Simulation summary

Q: What does r2SCAN+rVV10 give for the etch step (*N)2(*NH)SiCl + HF(g) → (*N)2(*NH)SiF + HCl(g) (HF replacing Cl) on β-Si3N4(0001) with 6.0 NH2 and 6.0 NH per nm² (1.50 nm² cell)?
A: The calculated HOMO–LUMO gap of the thin slab before the step, including surface states is 3.91 eV, the calculated thin-slab bandgap (transition state, surface states included) is 2.86 eV and the calculated HOMO–LUMO gap of the thin slab after the step (including surface states, any gaseous product removed) is 3.86 eV.

Q: What does HSE06-D3(BJ)//r2SCAN+rVV10 give for the etch step (*O)3Sn(OH) + HCl(g) → (*O)3SnCl + H2O(g) (HCl replacing OH; Sn in place of the reacting Si atom) on OH-terminated SiO2(101) (α-cristobalite, single silanols, 4.9 OH nm⁻²) (simulation box with 1.63 nm² in-plane area)?
A: The calculated HOMO–LUMO gap of the thin slab before the step, including surface states is 6.24 eV, the position of the slab's highest filled level prior to reaction, with the vacuum level set to zero is -9.16 eV, the E_LUMO − E_vac of the slab before reaction is -2.92 eV, the calculated HOMO–LUMO gap of the thin slab after the step (including surface states, any gaseous product removed) is 6.14 eV, the highest occupied orbital energy ε_HOMO of the slab relative to E_vac (post-step, any volatile product removed) is -9.02 eV and the vacuum-aligned lowest unoccupied level of the product slab, free of gaseous products is -2.88 eV.

Q: What does HSE06-D3(BJ)//r2SCAN+rVV10 give for the reaction Si3H8(g) → Si2H5* + SiH3* (dissociative adsorption) at the two atoms of one dimer (bare Si and bare Si) on (2×1)-reconstructed Si(001) slab with the remaining surface sites capped by Cl atoms (simulation box cross-sectional area: 2.36 nm2) (remark: its k-points omit Γ, so the gap may be too wide)?
A: The calculated HOMO–LUMO gap of the thin slab before reaction (including surface states) is 1.56 eV, the ε_HOMO of the starting slab relative to the vacuum level is -6.31 eV, the vacuum-referenced LUMO level of the slab prior to the reaction is -4.75 eV, the calculated electronic gap of the thin slab model with its surface states in the TS structure is 1.65 eV and the calculated band gap E_g of the thin slab with its surface states in the product-adsorbed configuration is 2.29 eV.